Formula  Case  Theory  Remark  ⁷¹Ga quadrupole coupling constant (C_Q) [MHz]  Asymmetry ηQ of the quadrupole coupling tensor
amorphous InGaZnO4  Ga atom (with a share of the trapped electrons; neighbours O at 1.89, 1.90 and 1.99 Å; nearest metal Zn at 2.58 Å; 1.32 Å from the defect) at an O vacancy (charge 0; the missing O was bonded to 2 Ga and 1 Zn; nearest metals Ga at 1.3 Å, Zn at 1.9 Å, Ga at 2.5 Å, Ga at 3.1 Å and Zn at 3.4 Å)  r2SCAN meta-GGA  such values missed their lab check; a learned potential made the glass  -14.7  0.41